| Formula | Symmetry | Case | Method | Remark | Surface energy [J/m²] |
|---|---|---|---|---|---|
| samarium copper phosphide (Sm4Cu5P7) | I-42m | (114) slab | DFT-r2SCAN | - | 0.94 |
| La16Pd15AuSb32 | I-42m | (110) surface | r²SCAN+rVV10 | - | 1.05 |
| hafnium titanium nitride (Hf5TiN6) | C2/m | (131) slab | DFT-r2SCAN | - | 1.62 |
| GeS2 (100) surface | P21/c | - | r²SCAN+rVV10 | - | 0.12 |
| TiZn8Si7Sb16 (105) surface | I-4 | - | DFT-r2SCAN | may be polar | 0.66 |
| Fe-Al compound Fe3Al2 | R-3m | (01-12) slab | DFT-r2SCAN | - | 1.84 |
| Pr2CdSi2 | P4/mbm | (210) surface | DFT-r2SCAN | - | 1.14 |
| Ti-Zn-Al compound Ti2ZnAl | P4/mmm | (001) slab | DFT-r2SCAN | - | 2.00 |
| Ga2GeSe (211) surface | I-42d | - | r²SCAN+rVV10 | - | 0.81 |
| perovskite-type LuRh3B (110) surface | - | - | DFT-r2SCAN | - | 2.30 |
| bismuth palladium telluride (BiPdTe) | P213 | (211) slab | DFT-r2SCAN | - | 0.61 |
| grumiplucite (Bi2HgS4) | C2/m | (010) slab | r²SCAN+rVV10 | - | 0.54 |